Calculations on orthorhombic Sc<sub>2</sub>SnTe<sub>4</sub> in Cmmm with HSE12 yield an average volume per atom of 29.7 Å^3/atom.
Calculations on trigonal Sn<sub>4</sub>Ge<sub>7</sub>Si in P3m1 (-3% biaxial strain in (0001), no Poisson relaxation) with MS2 (remark: doubtful) yield a density of electronic states g(E) within roughly 0.4 eV on either side of the Fermi level of 0.172 states/eV per atom.
With PBEsol, we obtain for tetragonal VGa<sub>2</sub>F<sub>4</sub> in I4/mmm a shear modulus (VRH average) of 31.62 GPa, an E<sub>VRH</sub> of 81.04 GPa, a second-order elastic constant C<sub>11</sub> of 161.3 GPa, a second-order elastic constant C<sub>12</sub> of 35.21 GPa, a second-order elastic constant C<sub>13</sub> of 12.73 GPa and a second-order elastic constant C<sub>33</sub> of 122.6 GPa.
With r2SCAN, we obtain for rhombohedral Ti<sub>2</sub>CS in R3m (remark: doubtful) a bulk resistivity at room temperature of 26.1 μΩ cm. As measured, Ti2CS (211 MAX phase, P63/mmc) has a resistivity of 52 μΩ cm (300 K).
With PBEsol, we obtain for HfZr2O6 in P-31m a bulk modulus B<sub>0</sub> of 205 GPa.
Calculations on hexagonal TaNiAl in P-6m2 with MACE-MPA-0 (machine-learned potential) yield a shear modulus (VRH average) of 70.77 GPa, an E<sub>VRH</sub> of 188.3 GPa, a second-order elastic constant C<sub>11</sub> of 293.3 GPa, a second-order elastic constant C<sub>12</sub> of 154.5 GPa, a second-order elastic constant C<sub>13</sub> of 138.3 GPa and a second-order elastic constant C<sub>33</sub> of 231.9 GPa.
Calculations on PbTa2O6 in P4/mmm (+2.25% uniaxial strain along [001]) with PBEsol (remark: without LO-TO splitting) yield a maximum zone-center phonon frequency (no LO-TO splitting) of 819 cm^-1.
Calculations on β-HfMo<sub>2</sub>O<sub>8</sub> ((001) in-plane biaxial strain of +2%) with HSE06 yield a computed E<sub>gap</sub> of 4.32 eV.
Calculations on trigonal ordered HgSe<sub>0.5</sub>Te<sub>0.5</sub> in P3m1 (under uniaxial strain of +2.25% in the [1-100] direction) with r2SCAN yield an average volume per atom of 32.7 Å^3/atom.
Calculations on cubic Sr<sub>2</sub>TiPbO<sub>6</sub> in Fm-3m (at the lattice parameters of Ba<sub>2</sub>TiPbO<sub>6</sub>) with r2SCAN yield a lowest optical phonon frequency at Γ (imaginary shown as negative) of -152.8 cm^-1, a direction-averaged optical dielectric constant of 5.258, a mean long-wavelength refractive index of 2.293 and a Δn (n<sub>e</sub> − n<sub>o</sub>) of 0.000.
Calculations on rhombohedral Fe<sub>3</sub>Ag<sub>3</sub>O<sub>4</sub> in R-3m (at the lattice parameters of Ag<sub>3</sub>Au<sub>3</sub>O<sub>4</sub>) with PBEsol yield a net magnetization of 1.10 μB per atom.
With r2SCAN, we obtain for Ag2NaInI4 in P2/m (on the lattice of K2NaInI4) a lowest optical phonon frequency at Γ (imaginary shown as negative) of -53.32 cm^-1, a direction-averaged optical dielectric constant of 4.574 and a mean long-wavelength refractive index of 2.139.